compound & symmetry & system & theory & remark & result \\
\hline
amorphous oxide with a metal composition of In:Ga:Zn = 2:1:2 & - & O atom (bonded to 1 In, 1 Ga and 2 Zn; to 1 Ga and 2 Zn without the defect; 2.78 Å from the defect) at an O vacancy (charge +2; the missing O was bonded to 2 In, 1 Ga and 1 Zn; nearest metals Ga at 2.1 Å, Zn at 2.4 Å, In at 2.4 Å, In at 2.7 Å and Ga at 3.0 Å) & r2SCAN meta-GGA & not checked against measurements; a learned potential made the glass; includes a lasting rearrangement of the glass; without the cell's charged background, about 0.2 eV higher per unit of positive charge; with the core hole its sign may differ & initial-state O 1s core-level binding energy shift relative to the O average in the defect-free film 0.12 eV; O 1s BE shift (initial state only, same atom, defective minus pristine) 0.50 eV \\
the reaction CH3CH(CH)N* → CH3C(CH)N* + H* on Co/Si-terminated CoSi2(110) & - & - & rev-vdW-DF2 & this method missed its lab check & E_a from the adsorbed reactant 0.70 eV \\
reaction WOF4(g) + 2 HCHO(g) → W(s) + CO2(g) + CO(g) + 4 HF(g) & - & - & optB88-vdW//rev-vdW-DF2 & this method missed its lab check, putting depositions too far uphill & reaction energy (electronic) 2.49 eV; reaction free energy ΔG(T = 200 °C, p_i = 1 bar for each gas) 0.61 eV; reaction free energy ΔG(T = 300 °C, p_i = 1 bar for each gas) 0.23 eV; reaction free energy ΔG(T = 400 °C, p_i = 1 bar for each gas) -0.16 eV \\
reaction Zr(CH3)(Cp)* → Zr(CH3)* + (Cp)* on Al-terminated D023-ZrAl3(110) & - & - & optB88-vdW//rev-vdW-DF2 & the same calculation in rev-vdW-DF2 missed its lab check & E_a from the adsorbed reactant 2.33 eV \\
HfSiO4 & I41/amd & P on Si's site next to Si on Hf's site, charge +1, atom: O with 1 P at 1.51 Å and 1 Hf at 2.10 Å, 1.5 Å from the defect & r2SCAN meta-GGA & - & net Bader charge on O in the ground state -1.48 e; O Bader charge variation ΔQ with respect to the perfect lattice 0.00 e \\
GaAl₇N₈ & Cm, no. 8 & Br at the N position (BrN), chemically ordered alloy, 4b position with a first shell of 3 Al and 1 Ga at a mean radius of 1.90 Å, each μ fixed at its elemental-phase value & rev-vdW-DF2 with HSE06 band edges & a lower state may be missing; not converged with the cell's size; not checked against measurements & formation energy with the Fermi level at midgap 5.08 eV; most stable charge state with the Fermi level at midgap 2 e \\
ScAl & Pm3̄m, no. 221 & Cr diffusion by exchange with a vacancy, on the Al sublattice, in a pair with one Al vacancy & r2SCAN meta-GGA & this method missed its lab check; the whole cell distorts, so it may depend on the cell's size; an upper bound & activation energy of diffusion at a fixed vacancy concentration 2.84 eV \\
gas-phase ligand-exchange reaction GaH(CH₃)₂ + BH₃ → GaH₂(CH₃) + BH₂CH₃ & - & - & PW6B95-D3(BJ)//ωB97X-D3(BJ) & not checked against measurements & 298 K reaction enthalpy -24.8 kJ mol⁻¹ \\
amorphous indium-zinc oxide (1:2 In:Zn) & - & O atom (neighbours Zn at 1.97 Å (which has 4 O), In at 2.09 Å (5 O), In at 2.17 Å (6 O), In at 2.28 Å (5 O)), sample 6, generated by quenching, no defect introduced, smeared by 1 eV, energy axis anchored to the peak position measured for ZnO & r²SCAN with half a core hole & such values missed their lab check; a learned potential made the glass & X-ray absorption onset E_onset at the O K edge (0.25 Mb criterion) 531.39 eV; O K-edge XAS centroid (528–548 eV) 538.71 eV; O K-edge XAS peak position (1st of 2 peaks) 533.2 eV; photon energy of O K-edge absorption peak 2 of 2 537.8 eV \\
thermal atomic layer deposition of MoSi₂ from Mo(PF₃)₆ followed by SiH₄ on the Mo/Si-terminated (110) surface of tetragonal MoSi₂ & - & doses: 10 Pa for 2 s then 100 Pa for 10 s, with 5 s purges & a mean-field microkinetic model on r²SCAN+rVV10//rev-vdW-DF2 (worse than guessing on published processes) & this model missed its lab check; no growth of MoSi2; that may be false, as this functional puts deposition too far uphill & net number of Mo atoms deposited per unit area per cycle at 100 °C 0.00 atoms/nm²; net number of Si atoms deposited per unit area per cycle at 100 °C 0.00 atoms/nm²; net number of Mo atoms deposited per unit area per cycle at 200 °C 0.00 atoms/nm²; net number of Si atoms deposited per unit area per cycle at 200 °C 0.00 atoms/nm²; net number of Mo atoms deposited per unit area per cycle at 300 °C 0.00 atoms/nm²; net number of Si atoms deposited per unit area per cycle at 300 °C 0.00 atoms/nm² \\
bismuth cluster containing 2 atoms, supported on iridium(111) & - & minimum-energy surface-parallel geometry & r²SCAN+rVV10 & - & min. d(Bi–Bi), intracluster 3.57 angstrom; shortest adsorbate–Ir(surface) distance 2.68 angstrom; net Bader charge of the cluster 1.08 e; m_s of the cluster (Hirshfeld, net) 0.0 μ_B; cluster–substrate binding energy excluding the relaxation of the detached cluster (positive = bound) 7.72 eV \\
interstitial H near the interface of SiO2 on relaxed Si0.25Ge0.75(001) & - & 8.7 Å from interface 1 toward the Si₀.₂₅Ge₀.₇₅ bulk, bonded to 1 Ge and 1 Si when q = +1, to 1 Si when q = -1 & r2SCAN meta-GGA & one site in one model; shallow levels aren't counted; its depth differs with its charge & q(E_F = E_VBM), Si₀.₂₅Ge₀.₇₅ 1 e; equilibrium charge state with E_F at the conduction band edge of Si₀.₂₅Ge₀.₇₅ -1 e \\
monoclinic HfO2 & P21/c & Ba on Hf's site next to Ti on Hf's site, charge -3, spin 1/2, about C1 symmetry, nucleus: Ti with 6 O at 1.83 to 2.24 Å, part of the defect and with the most spin & DD-PBE0 on HSE06 geometries & not checked against measurements; the sign means little, as η is near 1 & ⁴⁷Ti QCC 20.0 MHz \\
HfC & Fm-3m & Y migration by the vacancy mechanism, on Hf's site, paired with a vacancy of Hf & PBEsol on r²SCAN geometries & not checked against measurements; a lower path may be missing; activation energies built on it missed their lab check & barrier to long-range 3D migration 5.19 eV; E_saddle,max (solute hops) − E_min (solute–vacancy pair) 3.62 eV \\
Ti₅Si₃(0001), Si/Ti-terminated: cyclo[CCCCHCHCH]* → cyclo[CCCCCHCH]* + H* & - & - & rev-vdW-DF2 & the program warned about an electronic state & d(C–H) at the transition state for the bond being cleaved 1.91 angstrom; rigid-slab imaginary frequency at the first-order saddle point, given as a positive number 884 1/cm; net atomic Bader charges summed over the adsorbate in the transition state -2.86 e; zero-point energy contribution to the forward activation barrier -0.22 eV \\
diffusion of Zn along the (202̄1)[12̄10] symmetric tilt GB in hcp Ru & - & - & r2SCAN meta-GGA & this method missed its lab check & Q = E_f + E_m along [12̄10] (E_f = 0 if no defect must form) 3.11 eV; Q = E_f + E_m along [101̄4̄] (E_f = 0 if no defect must form) 4.52 eV; activation energy difference relative to bulk diffusion, along the easiest direction -1.61 eV; activation enthalpy of s·δ·D_gb relative to volume diffusion, lowest-energy direction -2.36 eV \\
cubic cadmium telluride & - & Ru at the Cd position (RuCd), spin state with total moment 0 μB for defect charge +2 and 1 μB for defect charge +1 & HISS & this method missed its lab check & ε(+/2+) − E_v 0.11 eV; E_c − ε(+/2+) 1.74 eV \\
Mo₃Al & Pm3̄n, no. 223 & Mn diffusion by exchange with a vacancy, Mo-substitutional, in a pair with V_Mo, rich limits at Δμ_i = 0 or zero vacancy formation energy, whichever is reached first, without other compounds & optB86b-vdW on r²SCAN geometries & the same calculation in r2SCAN missed its lab check; an upper bound; diffusion in real samples may be far faster & activation energy of diffusion with equilibrium vacancies, Mo-rich 6.05 eV; activation energy of diffusion with equilibrium vacancies, Al-rich 5.75 eV \\
an O vacancy near the interface of amorphous La2O3 on amorphous SiO2 & - & 3.1 Å into the amorphous La2O3 from interface 1 & HISS & one site in one model; a lower structure may be missing; the same calculation in HSE06 missed its lab check & +2/+1 CTL referenced to the VBM of amorphous La₂O₃ 4.29 eV \\
diamond cubic Si & Fd-3m & Zn on Si's site next to interstitial Li, charge 0, spin 1/2, about C1 symmetry, nucleus: Si with 4 Si at 2.35 to 2.36 Å, 3.81 Å from the atom with the most spin & DD-PBE0 on HSE06 geometries & probably depends on the cell's size & net unpaired spin inside the atomic Voronoi polyhedron 0.020 electrons \\
amorphous oxide with a metal composition of In:Ga:Zn = 1:4:1 & - & In atom (bonded to 6 O; 3.50 Å from the defect) at an O vacancy (charge +2; the missing O was bonded to 1 In and 2 Ga; nearest metals Ga at 2.1 Å, In at 2.1 Å, Ga at 2.6 Å, Ga at 3.0 Å and In at 3.5 Å) & LAK on r²SCAN geometries & such values missed their lab check, which had only other elements; a learned potential made the glass & ¹¹⁵In quadrupolar coupling constant C_Q 174 MHz \\
Hf₀.₅Zr₀.₅O₂ in the monoclinic P21/c structure, Si content 3.12% of cation sites, uncompensated oxygen-vacancy content 3.12% of oxygen sites & - & zero stress, one Zr₁₆Hf₁₅SiO₆₂ special quasirandom structure (SQS) & HSE06 on r²SCAN+rVV10 geometries & not checked against measurements & offset of the highest occupied level from that of the polar Pca2_1 phase, aligned at the anions 0.32 eV; E_CBM − E_CBM(polar Pca21 phase), aligned at the anions -0.36 eV \\
rupture of the Si–O linkage of Si(OH)₂F-OH by H₃PO₄ acting together with H₃O⁺ in water & - & extra explicit H2O: 3, etchant: 1 mol/L, preassociated, mechanism: associative & ωB97M-V/SMD//B3LYP-D4 & this method missed its lab check & Gibbs energy change ΔG for forming the prereaction complex from the separated reactants at 25 °C 21.9 kJ mol⁻¹; ΔG‡(TS1) vs. separated reactants (Si–O formation, 25 °C) 46.4 kJ mol⁻¹; relative Gibbs energy of intermediate 1 (adduct, 25 °C, separated reactants = 0) 35.1 kJ mol⁻¹; G_rel of the 2nd TS (H transfer, 25 °C, reference: reactants at infinite separation) 48.0 kJ mol⁻¹; free energy of intermediate 2 (an adduct) with respect to the isolated reactants at 25 °C 34.9 kJ mol⁻¹; Gibbs free energy of the third intermediate (adduct) relative to the separated reactants at 25 °C 31.6 kJ mol⁻¹ \\
substitutional S on the O site near the interface of amorphous Al₂O₃ on monolayer MoS₂ & - & 3.6 Å into the amorphous Al2O3 from interface 1, at a site bonded to 3 Al, Fermi level at the VBM of monolayer MoS2, against orthorhombic S8 and O2 molecules & HISS & one site in one model; not checked against measurements & E^f (q = 0) 4.32 eV \\
amorphous In-Zn oxide (In:Zn = 5:1) & - & O atom (bonded to 3 In at 2.05 to 2.18 Å), defect-free, quenched sample 4 & LAK on r²SCAN geometries & such values missed their lab check; a learned potential made the glass & NQCC C_Q for ¹⁷O 5.33 MHz \\
reaction AlI3* → AlI2* + I* on Al-terminated γ-TiAl(110) precovered with 17.5 Al per nm² & - & A = 1.37 nm² & harmonic transition-state theory on r²SCAN+rVV10//rev-vdW-DF2 & the same calculation in rev-vdW-DF2 missed its lab check on clean surfaces' barriers; the slab's lower magnetic state isn't used; may be too fast, as any rise to the separated fragments isn't counted & log10 of the forward rate constant in s⁻¹ at 200 °C 10.0; log10 of the forward rate constant in s⁻¹ at 300 °C 10.4; log10 of the forward rate constant in s⁻¹ at 400 °C 10.8; log₁₀ of the surface reaction probability per collision from the gas phase at 300 °C 0.0 \\
amorphous oxide with a metal composition of In:Ga:Zn = 5:1:6 & - & O atom (bonded to 2 In and 2 Zn at 1.97 to 2.19 Å), no defects, quench #6 & LAK on r²SCAN geometries & such values missed their lab check; a learned potential made the glass; the sign means little, as η is near 1 & NQCC C_Q for ¹⁷O -2.33 MHz \\
the gas-phase oxygen transfer IrH(PF3)3 + N2O → IrH(O)(PF3)3 + N2 & - & - & r²SCAN-D4//ωB97X-D3(BJ) & the same calculation in ωB97M-V missed its lab check on activation energies; strong spin-orbit coupling is left out; a far lower saddle may exist & enthalpy change from the isolated reactants to the transition state of step 2 of 2 on the S = 1 surface at 298 K 150.8 kJ mol⁻¹ \\
α-quartz GeO2 & P3121 & Cl migration by the interstitial mechanism, path: the lowest for long-range travel along one line, charge -1 & DFT (PBEsol) & not checked against measurements & E_m 0.12 eV \\
amorphous indium-gallium oxide (3:1 In:Ga) & - & O atom (neighbours In at 2.02 Å (which has 4 O), In at 2.10 Å (5 O), In at 2.12 Å (6 O); 3.16 Å from the defect) at an O vacancy (charge +2; the missing O was bonded to 2 In and 1 Ga; nearest metals Ga at 2.1 Å, In at 2.5 Å, In at 2.7 Å, In at 3.1 Å and In at 3.2 Å), spectral broadening 1 eV, measured ZnO peak used as the energy calibration standard & LAK with a full core hole on r²SCAN geometries & such values missed their lab check; a learned potential made the glass & X-ray absorption onset E_onset at the O K edge (0.25 Mb criterion) 531.08 eV; O K-edge XAS centroid (528–548 eV) 538.42 eV; O K-edge XAS peak position (1st of 4 peaks) 533.0 eV; photon energy of O K-edge absorption peak 2 of 4 536.2 eV; hν at O K-edge XAS peak 3 of 4 538.3 eV; photon energy of the 4th of 4 absorption maxima at the oxygen K edge 544.1 eV \\
zinc-blende gallium phosphide & F4̄3m, no. 216 & interstitial Ga (Gaᵢ), spin state with total moment 1 μB for defect charge 0 and 0 μB for defect charge -1 & DD-r²SCAN & one charge is never the lowest (negative U); such values missed their lab check & emission FWHM at 0 K for electron capture in charge state 0 0.16 eV \\
reaction HCl* → Cl* + H* on Ni-terminated δ-Ni2Si(100) (axes b < a < c) precovered with 3.8 SiCl per nm² & - & A = 1.05 nm² & harmonic transition-state theory on rev-vdW-DF2 & this method missed its lab check on clean surfaces' barriers; any barrier to entering the layer is left out & decadic logarithm of the reactive sticking coefficient at 300 °C in the absence of blocking by the layer 0.0 \\